Simulation summary

TASK gives WRu3Al2 (P4/mmm) a DOS within ~0.2 eV of EF of 0.472 states/eV per atom.
EAM (force field) predicts that Ag3Al (C2/m) has a mean atomic volume of 17 Å³ per atom.